Simulation summary

- the reaction Mo((CH3)3CN)2Cl2* → Mo(CH3C(CH2)(CH3)N)((CH3)3CN)Cl2* + H* on Mo(110) precovered with 14.3 Zn per nm², 1.75 nm² cell: harmonic transition-state theory on rev-vdW-DF2 (remark: this method missed its lab check on clean surfaces' barriers; may be too fast, as any rise to the separated fragments isn't counted) log10 of the reaction probability per incident gas molecule at 300 °C -8.5
- reaction Ru(C6H6)(chd)* + O* → Ru(chd)* + cyclo[CH(O)CHCHCHCHCH]* on Ru(0001) precovered with 5.0 O per nm², 1.59 nm² cell, chd: 1,3-cyclohexadiene: rev-vdW-DF2 (remark: this method missed its lab check on clean surfaces' barriers; only an estimate, as no saddle converged) activation barrier from reactants adsorbed at infinite separation 1.24 eV
- zinc oxide ZnO, Pd_Zn center, lowest-energy configuration for each charge state: HSEsol (remark: not checked against measurements) lowest eigenvalue of the elastic dipole tensor in charge state -1, with the Fermi level at the VBM (positive for lattice expansion) 3.1 eV, intermediate principal value of the force dipole tensor (elastic dipole, positive for dilation of the crystal) in the -1 charge state, EF at the valence band top 4.2 eV, highest principal component of the elastic dipole tensor, P_max (charge state -1, Fermi level at the valence band maximum, positive for expansion of the host) 7.7 eV
- molybdenum phosphide MoP (No. 187), sodium impurity atoms dissolved, chemical potentials bounded by the elemental phases or spontaneous vacancy formation, competing compounds not considered: optB86b-vdW on r2SCAN geometries (remark: not checked against measurements) equilibrium Ea for interstitial diffusion from the ground-state site, Mo-rich 5.72 eV, equilibrium Ea for interstitial diffusion from the ground-state site, P-rich 7.09 eV
- Cl-exchanged Ge(100)-(2×1):H (one H per dimer atom) with 1.6 H per nm² converted to Cl, removal of one surface atom as GeCl2(g), lateral cell area of 1.28 nm²: HSE06//r2SCAN+rVV10 (remark: not checked against measurements; an upper bound) lowest removal energy found among the sites, with any ligands supplied by the surface 4.31 eV
- monoclinic ZrO2 (No. 14), vanadium atom occupying a zirconium lattice site, net magnetization 0 μB (q = +1), 1 μB (q = 0): DD-r2SCAN (remark: the host also self-traps holes; such barriers missed their lab check, and real ones can be far lower) classical hole-capture energy barrier from the crossing of the configuration-coordinate curves, initial charge 0 0.31 eV, ΔEb for h⁺ capture (Marcus), initial charge state 0 0.15 eV
- clean W(110), one impact of a neutral 25 eV Xe atom, 0° off normal, aimed 0.1 Å from the uppermost W, initial line of flight 0.10 Å from top W and 1.48 Å from W at depth 2.1 Å, T_sub = 0 K, at the time step with the largest force on the projectile: RPBE on r2SCAN geometries (remark: not checked against measurements; one trajectory, not a mean) potential energy change ΔE_pot from the resting slab and far-off projectile 16.80 eV
- indium gallium zinc oxide InGaZnO4 (No. 10), O_i-Al_Zn associate, no cation disorder, net spin moment per supercell 1 μB in charge state 0 and 0 μB in charge state -1: DD-r2SCAN (remark: one charge is never the lowest (negative U); such values missed their lab check) free-to-bound emission linewidth at 0 K (hole capture in charge state -1) 0.45 eV
- non-crystalline In-Ga oxide of metal composition In:Ga = 1:2, Ga atom (bonded to 5 O at 1.87 to 2.05 Å), pristine structure from quench run 7: HSE06 on r2SCAN geometries (remark: such values missed their lab check; a learned potential made the glass) C_Q(⁷¹Ga) -7.5 MHz
- O vacancy close to the GaAs(110)/HfO2 interface, located 2.0 Å into the amorphous HfO2 film from interface 1, the upper (110) GaAs surface, bonded to 3 Hf atoms: DFT-HSE06 (remark: one site in one model; this method missed its lab check) effective electron correlation energy, U_eff, of the defect in charge state 0 1.00 eV, effective electron correlation energy, U_eff, of the defect in charge state -1 -0.68 eV
- H3PO4-assisted hydrolysis of the Si–N bond in the silicon nitride cluster model Si(NH2)3-NHSiH3 in aqueous solution, 3 added explicit waters, c(etchant) = 1 mol/L, along the associative path: PBE0-D3(BJ)/SMD//B3LYP-D4 (remark: this method missed its lab check; the change with temperature is unreliable; probably overstates the barrier, as another protonated group would leave first; a lower path may exist; ωB97M-V's Si-N barriers are far below those from measured etch rates) log10(k_Eyring/s⁻¹) per bond at 80 °C with 1 mol/L etchant 7.6, log10(k_Eyring/s⁻¹) per bond at 160 °C with 1 mol/L etchant 8.5
- the reaction SiH2I2* → SiH2I* + I* on Si-terminated TaSi2(10-12) precovered with 6.5 I per nm², 1.53 nm² cell: rev-vdW-DF2 (remark: this method missed its lab check on clean surfaces' barriers; the barrier may be far too high, as the path may not begin at the reactant's lowest pose; the layer rearranges into a higher form than its reference, and a lower one may exist; the search may have missed a lower arrangement of the layer; it binds differently on the clean surface) transition-state energy relative to that on the clean surface, both referenced to the gas phase 2.77 eV
- amorphous SiO2 with 4.1 OH per nm², reaction O-H* + O-Pd(hfac)* → (O)2Pd* + Hhfac (later ligand exchange; following O-H* + Pd(hfac)2 → O-Pd(hfac)* + Hhfac; the grafted Pd is bonded to one O and one OH of the surface), 1.45 nm² cell: HSE06-D3(BJ)//r2SCAN+rVV10 (remark: not checked against measurements; one patch of a glass that a learned potential made) ΔEr (to separated products, best site found) 2.68 eV
- Ti substituting for Ni at the Σ5 (210)[001] symmetric tilt grain boundary in CsCl-type NiAl, 2.73 solute atoms per nm²: DFT-r2SCAN nearest-neighbor Ti-Ni distance (shortest) 2.39 angstrom, nearest-neighbor Ti-Al distance (shortest) 2.61 angstrom, expansion normal to the boundary relative to the clean boundary 0.24 angstrom
- a-TiSi2O6, one He atom, at one cell's bottleneck, in a ring of 3 Ti, 3 Si and 6 O atoms, centred 2.26 Å from the nearest atom of the undisturbed glass, closest contact He to O 2.40 Å: rev-vdW-DF2 on r2SCAN+rVV10 geometries (remark: not checked against measurements; a learned potential made the glass) permeation activation energy EP (maximum along the most favorable pathway through the glass, measured from the free gas) 0.30 eV
- gaseous SiMe2(OEt), name: ethoxodimethylsilicon: binary-encounter-Bethe (BEB) theory on G0W0 levels//ωB97X-D3(BJ) (remark: this method missed its lab check) maximum total ionisation cross section by electron impact 17.6 Å²
- BN (F-43m), Mg on B's site next to a vacancy of N, charge -1, spin 1/2, about Cs symmetry, nucleus: B with 4 N at 1.54 to 1.57 Å, 2.45 Å from the atom with the most spin, mean of 2 alike: DFT-HSE06 (remark: in a test radical the isotropic part was over 25% off the all-electron value) principal ¹¹B hyperfine coupling constant of smallest magnitude 17.4 MHz, ¹¹B principal hyperfine component A2 (intermediate in magnitude) 18.0 MHz, ¹¹B principal hyperfine component Azz (largest in magnitude) 23.8 MHz, part of the ¹¹B hyperfine constant a_iso due to core-electron spin polarization -1.57 MHz
- zinc blende Al0.75Sc0.25N with Ca on 2.08% of the cation sites and O on 2.08% of the anion sites, stress-free, one quasi-random Al35Sc12CaN47O cell: DFT-r2SCAN (remark: not checked against measurements) lattice constant a 4.511 angstrom
- amorphous phase of In-Ga-Zn-O with 1:1:4 cation stoichiometry, O atom (bonded to 1 In and 3 Zn; 3.39 Å from the defect) at an O vacancy with one H 3.4 Å away (charge -1; as H on metal; the missing O was bonded to 1 Ga and 2 Zn; the metals nearest to the vacant site are Zn at 1.6 Å, Zn at 1.7 Å, Zn at 2.1 Å, Zn at 2.2 Å and Zn at 3.3 Å): HSE06 on r2SCAN geometries (remark: such values missed their lab check; a learned potential made the glass; it may ionize in a larger cell; metals trap two of the electrons, and in HSE06 such forms are almost never as stable as charge +1; includes a lasting rearrangement of the glass) ¹⁷O quadrupole coupling C_Q (eQV_zz/h) -3.26 MHz
- clean (001) face of HfO2 in the monoclinic phase, Ru atom (bonded to 10 C) of intact adsorbed RuCp2, at a coverage of 0.95/nm²: PBEsol ΔSCF on r2SCAN+rVV10 geometries (remark: not checked against measurements; the surface is metastable, as it has a lower form; a bond of the surface opens; less sure for a transition metal in a compound) core-level Ru 3d5/2 binding-energy shift (relative to Ru bonded to 10 C in gaseous RuCp2) 0.51 eV
- chlorine-terminated silicon (100) in the 2×1 reconstruction (one Cl at each end of every dimer), one impact of a neutral 50 eV Xe atom, incident along the surface normal, aim point 0.1 Å from the topmost Si, trajectory 0.75 Å from Cl (1.9 Å above the top) and 0.10 Å from a top Si, T = 0 K: r2SCAN molecular dynamics (remark: not checked against measurements; a longer run might end differently; not converged with the k-mesh; one trajectory, not a mean) broken-bond count in the slab among the atoms that remain, after relaxation 10, number of bonds formed in the slab between the remaining atoms after relaxation 10
- V_O near the interface of orthorhombic Hf0.5Zr0.5O2 with its (100) face on amorphous Al2O3, 2.9 Å into the amorphous Al2O3 from interface 2, at a site bonded to 3 Al, Fermi level at the VBM of orthorhombic Hf0.5Zr0.5O2, against O2 molecules: DFT-r2SCAN (remark: one site in one model; not checked against measurements) defect formation energy in charge state +1 2.93 eV, defect formation energy in charge state 0 6.21 eV
- N_Se-substituted γ-InSe (R3m) at an N fraction of 2% on the Se site, 3.4×10²⁰ cm⁻³, no SOC, bulk layered, periodic neutral dopants at the undoped r2SCAN+rVV10 lattice constants, 3m site beside 3 In, lower half of the layer in z: r2SCAN on r2SCAN+rVV10 geometries (remark: not checked against measurements; another form is close in energy, and other methods may prefer it; its carriers are neither clearly free nor bound; the valence band edge is ill-defined) theoretical average minority-spin in-gap impurity band energy relative to the VBM 0.14 eV, theoretical low-energy edge of the spin-minority impurity band (IB) in the forbidden gap, measured from the VB top 0.08 eV, theoretical energy from the top of the valence band to the top of the minority-spin impurity band within the bandgap 0.23 eV, occupation of the minority-spin impurity band in the band gap 1 %, proportion of the impurity-induced minority-spin gap states residing on nitrogen 35 %, contribution of the atoms neighboring N to the minority-spin in-gap impurity band 9 %
- β-ZrF4(100) with one added ZrF4 unit, reaction Zr(OCH3)3* + F* → ZrF(OCH3)3(g) at the added Zr atom (originally bonded to 6 F), 1.54 nm² cell: ωB97M-V//r2SCAN+rVV10 (remark: not checked against measurements) etch product desorption energy 3.10 eV